Simulation summary

| Compound | Space group | Case | Method | Remark | Result |
|---|---|---|---|---|---|
| a 4-layer stack of MoSe2 in AbA BcB AbA BcB stacking | - | sites lettered from the bottom, anions in capitals, in an applied vertical field D/ε0, positive upward, atoms held fixed | HSE06 on r2SCAN+rVV10 geometries | not checked against measurements | α⊥/(ε_0A) (electronic polarizability normalized by area A, slope of potential step vs. field) 22.15 Å |
| wurtzite GaN with Zn on 6.25% of the cation sites and compensating vacancies on 2.08% of the N sites | - | stress-free, one quasi-random Ga45Zn3N47 cell, uniform polarization reversal through the layered hexagonal structure | HSE06 on r2SCAN+rVV10 geometries | not checked against measurements | ferroelectric switching energy barrier 444.6 meV per formula unit |
| amorphous Al2O3 with 7.2 OH per nm² | - | reaction OH* + Hhfac → hfac* + H2O (Hhfac = hexafluoroacetylacetone (enol)), 1.11 nm² cell | optB88-vdW//r2SCAN+rVV10 | not checked against measurements; one patch of a glass that a learned potential made; the slab has a lower form | reaction energy from the separated reactants to the adsorbed products -1.43 eV; E(separated products) − E(separated reactants) -0.07 eV; by-product desorption energy 1.35 eV |
| gas-phase dissociative electron attachment e⁻ + Mg(NHMe)2 → Mg(NHMe)⁻ + NHMe | - | - | CCSD(T)//ωB97X-D3(BJ) | not checked against measurements | 0 K thermochemical threshold energy 2.12 eV |
| Pca2_1 ZrO2:Ge with 3.12% Ge on the cation sublattice and 1.56% uncompensated O vacancies on the O sublattice | - | stress-free, one quasi-random Zr31GeO63 cell | r2SCAN+rVV10 | - | effective number of nearest neighbors of Ge 3.4; average bond length of Ge 2.015 Å; effective number of nearest neighbors of Zr 6.7; average bond length of Zr 2.143 Å; effective number of nearest neighbors of O 3.4; average bond length of O 2.139 Å |
| an isolated pair of neutral Mg and Rh atoms | - | lowest electronic state found, spin-unrestricted | scalar-relativistic Hartree-Fock | unlike r2SCAN's | Nα − Nβ at R = 0.6 Å 5; Nα − Nβ at R = 2.2 Å 3 |
| OH-terminated amorphous InGaZnO4 (6.9 OH nm⁻²) | - | Ti atom (bonded to 4 Cl, and to O of the surface) of intact adsorbed TiCl4, coverage 0.86 per nm² | r2SCAN on r2SCAN+rVV10 geometries | one small patch, and a learned potential made the glass; the surface is metastable, as it has a lower form; a bond of the surface opens; less sure, as electrons probably drifted into a level that the hole pulls down | Bader charge on core-ionised Ti, counting the hole's positive charge 1.82 e; increase in the adsorbate's Bader electron population with the core hole (an overestimate of the charge transfer) 0.54 |
| rhombohedral LiNbO3 | R3c, no. 161 | point defect Ge(Li) | HSE06 | this charge state isn't settled | minimum Ge–O interatomic distance in charge state +3 1.88 Å; Ge off-site displacement, q = +3 0.16 Å; minimum Ge–O interatomic distance in charge state +1 2.22 Å; Ge off-site displacement, q = +1 0.09 Å |
| gas-phase ion-pair process e⁻ + Ni(OAc)2 → Ni(OAc)⁺ + OAc⁻ + e⁻ | - | - | B2GP-PLYP-D3(BJ)//ωB97X-D3(BJ) | not checked against measurements; a ground state's spin is unsure | 0 K thermochemical threshold energy 8.97 eV |
| bare Cu(111) | - | C atom (in CO; bonded to O, and to Cu of the surface) of reacted Cr(CO)6 (split into C5CrO5 (on Cu) and CO (on Cu)), coverage 1.14 per nm² | r2SCAN ΔSCF on r2SCAN+rVV10 geometries | its lab check passed, but had no case like this; other products may be lower | EB(C 1s) (EF = 0, calibrated to one experimental line) 286.17 eV |
| isolated neutral Cr–Y diatomic system | - | lowest electronic state found, relative to the separate atoms | scalar-relativistic PBE0 | not checked against measurements | pair interaction energy at an interatomic distance of 1.2 Å 41.92 eV; pair interaction energy at an interatomic distance of 1.3 Å 25.75 eV; pair interaction energy at an interatomic distance of 1.4 Å 15.65 eV; pair interaction energy at an interatomic distance of 1.5 Å 9.266 eV; pair interaction energy at an interatomic distance of 1.6 Å 5.238 eV; pair interaction energy at an interatomic distance of 1.8 Å 1.561 eV |
| a-SiO2 (4.1 OH/nm²) | - | band of the Si-O stretch of OH bonded to Si (mixed with the motion of the slab's own bonds; the lower in wavenumber of 2 such; one mode per cell) at the reacting site before the step O-H* + SiPh(OMe)3 → O-SiPh(OMe)2* + MeOH, 1.5 nm² cell | rev-vdW-DF2 | such values missed their lab check in r2SCAN+rVV10; one small patch, and a learned potential made the glass; less sure, as it couples to atoms that were held | wave number (harmonic) 897 1/cm |
| diamond cubic Si | - | Zn(Si)-Al(Si), charge 0, spin 1/2, about Cs symmetry, nucleus: Zn with 3 Si at 2.32 to 2.39 Å and 1 Al at 2.88 Å, part of the defect, 2.39 Å from the atom with the most spin | r2SCAN on HSE06 geometries | the cell is far too small for this state | zinc-67 nuclear quadrupole coupling constant (NQCC) 57.8 MHz; local spin population from Voronoi analysis 0.069 electrons |
| bare W(110) | - | reaction [C5H4N]* + Hf(NEtMe)4 → NEtMe* + [C5H4N]Hf(NEtMe)3* (Hf(NEtMe)4 = tetrakis(ethylmethylamido)hafnium) at a full inhibitor layer of pyridine (bound by pyridine → C5H4N* + ½ H2; 4.7 per nm²), less one molecule per cell,, 1.48 nm² cell | optB88-vdW//r2SCAN+rVV10 | not checked against measurements | reaction energy from the separated reactants to the adsorbed products 1.29 eV |
| layered hexagonal AlN doped with 25 cat% Sc, held flat | - | clamped to the wurtzite phase's (0001) plane at -1% biaxial strain, one quasi-random Al36Sc12N48 cell | r2SCAN+rVV10 | not checked against measurements | film energy relative to the wurtzite-type film 356.4 meV per formula unit |
| beta-Si3N4 | P63/m, no. 176 | point defect Ta(i), charge +3, spin 1, about S6 symmetry, nucleus: N with 3 Si at 1.78 to 1.80 Å and 1 Ta at 2.34 Å, 2.34 Å from the atom with the most spin, mean of 6 alike | HSE06 | - | ¹⁴N isotropic hyperfine coupling constant -1.05 MHz; b(¹⁴N) in A∥ = a + 2b -0.38 MHz; ¹⁴N nuclear quadrupole coupling constant -0.90 MHz; EFG asymmetry parameter η 0.37; local spin population from Voronoi analysis 0.027 electrons; site-projected net spin of s character (PAW sphere) -0.001 electrons |
| surface reaction SiH(CH3)3_ads → Si(CH3)3_ads + H_ads on single-crystal Ru(0001) | - | - | rev-vdW-DF2 | not checked against measurements | reaction energy relative to isolated adsorbed species, without coadsorbate interactions -1.41 eV |
| reaction TiCp(NH)Cl* → TiCp(NH)* + Cl* on N/Ti-terminated TiN(100) | - | - | optB88-vdW//rev-vdW-DF2 | the same calculation in rev-vdW-DF2 missed its lab check | ETS − EIS, with the adsorbed reactant as initial state 1.05 eV |
| amorphous mixed oxide of indium, gallium and zinc in the atomic proportions 2:3:1 | - | 36 Ga atoms, defect-free, quenched sample 2 | LAK on r2SCAN geometries | such values missed their lab check; a learned potential made the glass | mean absolute ⁷¹Ga quadrupolar coupling constant C_Q over all sites 16.3 MHz; mean absolute ⁷¹Ga C_Q of the 23 GaO4 sites 17.0 MHz; mean absolute ⁷¹Ga C_Q of the 12 GaO5 sites 15.3 MHz |
| gas-phase reaction TeMe2 → TeMe + Me | - | - | ωB97M-V//PBE0-D3(BJ) | spin-orbit coupling is treated only roughly | BDE at 298 K 216.7 kJ mol⁻¹; reaction Gibbs energy, ΔrG, at T = 298 K and p = 1 bar 174 kJ mol⁻¹; reaction Gibbs energy, ΔrG, at T = 500 K and p = 1 bar 144 kJ mol⁻¹; reaction Gibbs energy, ΔrG, at T = 700 K and p = 1 bar 114 kJ mol⁻¹ |
| gas-phase ion-pair process e⁻ + MnO(OH) → MnO⁺ + OH⁻ + e⁻ | - | - | PBE0-D3(BJ)//ωB97X-D3(BJ) | not checked against measurements | 0 K thermochemical threshold energy 10.61 eV |
| La5Ru2 | C2/c, no. 15 | r2SCAN structure, axes b < c < a | r2SCAN + Boltzmann transport with a constant mean free path | this method missed its lab check; the bands' parts of the mean Hall coefficient nearly cancel, so unequal scattering could change even its sign | apparent Hall density at T = 295 K based on the magnitude of the average RH 16.0 ×10²² cm⁻³; 295 K Hall mobility per nm of MFP 0.133 cm²/Vs |
| CH3C(CH)OH adsorbed on the Co/Si termination of CoSi2(110) | - | - | rev-vdW-DF2 | this method missed its lab check | formation energy relative to CH4(g), H2O(g) and H2(g) 2.48 eV |
| orthorhombic (Pca2_1) Hf0.5Zr0.5O2(001) ferroelectric capacitor with Nb-terminated NbN(111) electrodes at zero bias | - | 8 cation planes thick, ordered alloy, rock-salt NbN strained to fit the film, abrupt single-domain model, polarization counted from cubic fluorite, at the interface that the polarization points away from | r2SCAN+rVV10 | not checked against measurements; an electrode reconstructed | interlayer spacing between the last cation layer of the film and the first electrode layer 2.82 Å; buckling of the interfacial electrode plane 0.31 Å; areal charge density σ of the nearer electrode half from Bader analysis 4.86 e/nm²; average Bader charge per O atom in the film's outermost O layer -1.34 e; furthest extent of the film's oxygen beyond its last cation layer towards the electrode 1.59 Å |
| MoOBr2* on Mo(111) | - | - | detailed balance with unit sticking on r2SCAN+rVV10//rev-vdW-DF2 | the same calculation in rev-vdW-DF2 missed its lab check on binding energies | log10 k_des(200 °C) in s⁻¹ -54.4; log10 k_des(300 °C) in s⁻¹ -41.7; log10 k_des(400 °C) in s⁻¹ -32.7 |
| amorphous mixed oxide of indium, gallium and zinc in the atomic proportions 2:2:1 | - | O atom (neighbours Ga at 1.81 Å (which has 4 O), Zn at 1.91 Å (4 O), In at 2.11 Å (6 O)), defect-free, quenched sample 3 | HSE06 ΔSCF on r2SCAN geometries | not checked against measurements; a learned potential made the glass | O 1s BE shift vs. mean O BE of the defect-free film -0.12 eV |
| gaseous Ge(OH)(acac) | - | name: (acetylacetonato)(hydroxo)germanium | ωB97X-D3(BJ) | - | net atomic charge of germanium in the Hirshfeld scheme 0.29 e; total Hirshfeld charge on the hydroxido ligand -0.24 e; Hirshfeld charge on the acac ligand -0.05 e |
| interstitial Mo atom in OSG (SiCOH) with two methyl groups per three Si atoms | - | mean over cells' lowest sites | r2SCAN+rVV10 on r2SCAN geometries | not checked against measurements; the glass is a bond-switching model | (2+/+) CTL above the VBM 1.73 eV; (+/0) CTL above the VBM 3.64 eV |
| hydroxylated wurtzite ZnO(0001), with 5.6 bridging OH per nm² | - | surface Zn atom (bonded to 3 O, and to S of the adsorbate; 1.3 Å below the adsorbate-free surface's top heavy atom; one of 2 alike) beside the adsorbed product of the step OH* + EtSH → SEt* + H2O, coverage 0.92 per nm² | HSE06 ΔSCF on r2SCAN+rVV10 geometries | its lab check passed, but had no case like this; the slab has an unscreened polarization field; the slab's own field lowers the top's lines by roughly 0.2 eV against the substrate's; the product may have lower forms | Zn 2p3/2 chemical shift referenced to the substrate's own Zn 2p3/2 line 0.41 eV |
| gaseous GeMeI | - | name: iodo(methyl)germanium | CCSD(T)//ωB97X-D3(BJ) | not checked against measurements | vertical IE 8.72 eV; adiabatic ionization energy 8.47 eV; AEA 1.30 eV |
| an As dangling bond (backed by one Al, one Ga and one In) near the interface of Al2O3 on As-terminated In0.5Ga0.5As(001) | - | 0.8 Å into the In0.5Ga0.5As from interface 2, the lower As-terminated (001) face of In0.5Ga0.5As against Al2O3, Fermi level at the VBM of In0.5Ga0.5As, against H2 molecules | r2SCAN | one site in one model; the carrier is trapped on other atoms nearby; not checked against measurements | defect formation energy from the H-passivated site, charge state 0 0.37 eV |
| free-standing (100) slab of polar orthorhombic (Pca21) HfO2 with 8 cation layers | - | polar axis c, with 2 × (O replaced by 2 F) on each face per 25 Å² cell | one-shot HSE06 on r2SCAN+rVV10 orbitals and geometries | not checked against measurements | specific surface energy (mean of both faces, relative to the crystal and free HF and H2O at 0 K) -1.08 J m-2; energy with respect to the bulk monoclinic (P21/c) phase and isolated HF and H2O molecules at 0 K -140.4 meV per cation; energy of the parent bulk crystal relative to the bulk monoclinic (P21/c) phase 71.9 meV per cation; E(products) − E(reactants) per O replaced by 2 F when the clean slab reacts with HF and liberates H2O -2.063 eV; ionisation energy minus that of the adsorbate-free film (taken from the bulk valence band edge, mean of both sides) 1.43 eV |